Simulation summary

Zn2NiTeO6 in C2/c by r2SCAN+U → enthalpy of formation -1.42 eV/atom
Sc<sub>5</sub>SbSe<sub>4</sub> in Immm, #71, (010) surface by r²SCAN → surface energy per unit area 0.51 J m⁻²
lead zirconium titanium oxide (Pb<sub>9</sub>Zr<sub>4</sub>Ti<sub>3</sub>O<sub>24</sub>) in I4mm, #107, nonmagnetic calculation by r2SCANh → ρ<sub>calc</sub> 8.22 g cm⁻³
MgIrB in P6222 by r2SCAN+rVV10 → volume 12.5 A^3/atom